Calculated properties

[HSE06+D3(BJ)] C4H21NO6 [P21/m], at a pressure of 0.5 GPa (remark: doubtful): harmonic mean of the directional hole effective masses = 4.569 m₀